Computed values

compound  symmetry  case  method  remark  result
TaZn₇  Fm3̄m, No. 225  neutral zinc vacancy (V(Zn)) (next to 2 Ta and 10 Zn), 32 atoms per supercell  r2SCAN  -  average displacement of first-nearest-neighbor atoms away from the defect site -0.196 Å; greatest distance moved by any host atom 1.530 Å
SiSTe  P1̄, No. 2  aluminum incorporated on the silicon sublattice (Al(Si)), sublattice concentration 1/12  rev-vdW-DF2  -  energy of substitution -0.51 eV
U₂PN₂(101̄1) slab  P3̄m1, No. 164  8.7 Å thick film  LDA  -  spin polarization near EF 46.45 %; maximum local spin moment 1.039 μB
Cu₂CdGeS₃Te  Cm, No. 8  lead incorporated on the copper sublattice (Pb(Cu)), sublattice concentration 1/8  r²SCAN+rVV10  doubtful: it includes the strain energy of another functional's geometry  energy of substitution 1.25 eV